DFT results

S substituting for Co at the coincidence interface of Si-terminated CoSi2(111) with Ta-terminated WC-type TaN(0001), areal solute density 1/0.86 nm⁻², commensurate 7:12 surface cells, θ = 10.9°, ε(TaN) = -2.2%, -2.2% by r2SCAN (remark: not checked against measurements; an idealized interface, with no sites tried inside the TaN; the conductor would break within itself first) → free-surface segregation energy from a substitutional site in bulk CoSi2 (negative if bound), solute on the CoSi2 fracture surface -2.32 eV
Cl substituting for Co at the coincidence interface of Si-terminated CoSi2(111) with two sheets of graphene, 1 solute per 1.10 nm², 3:7 surface-cell coincidence, twist 10.9°, graphene strain 0.1% and 0.1% by r²SCAN+rVV10 (remark: not checked against measurements; an idealized interface, with no sites tried inside the graphene) → free-surface segregation energy from a substitutional site in bulk CoSi2 (negative if bound) (solute on the graphene fracture surface) -1.22 eV